DFT results

HSE06 on r2SCAN+rVV10 geometries run on P21/c Hf0.5Zr0.5O2 with 6.25% of the cations replaced by Er, charge-balanced by O vacancies at 1.56% site concentration, clamped to the polar phase's (001) plane at 0% biaxial strain, in its own lowest orientation, one quasi-random Hf15Zr15Er2O63 cell (remark: not checked against measurements; 4f levels left out) finished: highest occupied level relative to that of the polar Pca2_1 film, aligned at the anions = -0.06 eV, lowest unoccupied level relative to that of the polar Pca21 film, aligned at the anions = 0.31 eV
HSE06 on r2SCAN+rVV10 geometries run on polar Pca2₁ phase of HfO2 with 6.25 cat.% In and compensating vacancies on 1.56% of O sites, clamped to the polar phase's (111) plane at -2% biaxial strain, in its own lowest orientation, one quasi-random Hf30In2O63 cell (remark: not checked against measurements) finished: highest occupied level relative to that of the polar Pca2_1 film, aligned at the anions = 0.00 eV, lowest unoccupied level relative to that of the polar Pca21 film, aligned at the anions = -0.01 eV
HSE06 on r2SCAN+rVV10 geometries run on tetragonal (P42/nmc) HfO2 with Sc on 12.5% of the cation sites and compensating vacancies on 3.12% of the O sites, clamped to the polar phase's (001) plane at -2% biaxial strain, in its own lowest orientation, one quasi-random Hf28Sc4O62 cell (remark: not checked against measurements) finished: highest occupied level relative to that of the polar Pca2_1 film, aligned at the anions = -0.09 eV, lowest unoccupied level relative to that of the polar Pca21 film, aligned at the anions = 0.48 eV
HSE06 on r2SCAN+rVV10 geometries run on tetragonal ZrO2 (P42/nmc) doped with nitrogen on 3.12% of the anion sites, charge-balanced by oxygen vacancies on 1.56% of the O sites, clamped to the polar phase's (111) plane at +2% biaxial strain, in its own lowest orientation, Zr32O61N2 cell (remark: not checked against measurements; the tetragonal cell is distorted, and is tetragonal only on average) finished: highest occupied level relative to that of the polar Pca2_1 film, aligned at the anions = 0.06 eV, lowest unoccupied level relative to that of the polar Pca21 film, aligned at the anions = 0.46 eV